crystal	space group	case	method	remark	result
amorphous ternary oxide containing indium and gallium in a mole ratio of 2 to 1	-	O atom (bonded to 3 In; 3.80 Å from the defect) at interstitial H (charge +1; as a hydroxyl; nearest metals In at 2.5 Å, In at 2.6 Å, Ga at 2.6 Å, In at 2.6 Å and In at 2.7 Å)	HSE06 on r2SCAN geometries	such values missed their lab check; a learned potential made the glass; the sign means little, as η is near 1	quadrupole coupling C_Q of ¹⁷O -1.92 MHz
monoclinic (P21/c) ZrO2 with Al on 12.5% of cation sites and F on 6.25% of anion sites	-	stress-free, one quasi-random Zr28Al4O60F4 cell	r2SCAN+rVV10	-	monoclinic angle 97.6 degrees; volume per cation site 34.58 Å³
RuO2	P4_2/mnm	migration of the H interstitial, no tunneling, direction unspecified	r2SCAN + harmonic transition-state theory	not checked against measurements; run without spin, though r2SCAN would give the crystal moments	ratio of deuterium's diffusivity to hydrogen's (100 °C) 0.24; ratio of deuterium's diffusivity to hydrogen's (400 °C) 0.42; ratio of deuterium's diffusivity to hydrogen's (800 °C) 0.55
bare Mo(110) surface	-	reaction MoO2Cl2 → MoO2Cl* + Cl* at a full inhibitor layer of butylphosphonic acid (bound by BuPO3H2 → PC4H10O3* + ½ H2; 5.9 per nm²), 1.54 nm² cell	r2SCAN+rVV10	not checked against measurements; from a constrained structure, not a true saddle; its electronic state is in doubt; the inhibitors move aside, over an unknown barrier	transition-state energy (relative to the separated reactants) 4.71 eV
amorphous oxide with a metal composition of In:Ga:Zn = 2:1:2	-	O atom (bonded to 1 In, 1 Ga and 1 Zn at 1.86 to 2.10 Å), defect-free, quenched sample 2	LAK on r2SCAN geometries	such values missed their lab check; a learned potential made the glass	quadrupole coupling C_Q of ¹⁷O 3.96 MHz
excess Na atom in non-crystalline In2O3	-	charge +1, Fermi level at mid-gap, mean over cells' lowest sites	HSE06 on r2SCAN geometries	not checked against measurements; a learned potential made the glass	solution energy (against a free Na atom) -3.53 eV
CoAl	Pm-3m	freestanding (100) thin film (t = 1.84 nm), 13 atomic layers, both faces Al-terminated	RPBE on rescaled PBEsol geometries	-	density of states at the Fermi level 0.391 states/(eV atom)
amorphous oxide with a metal composition of In:Ga:Zn = 2:1:3	-	Zn atom (bonded to 4 O; 3.38 Å from the defect) at an O vacancy (charge +2; the missing O was bonded to 2 In, 1 Ga and 1 Zn; nearest metals In at 2.4 Å, In at 2.5 Å, Zn at 2.6 Å, Ga at 2.8 Å and Zn at 2.9 Å)	LAK on r2SCAN geometries	such values missed their lab check; a learned potential made the glass	quadrupole coupling C_Q of ⁶⁷Zn 21.6 MHz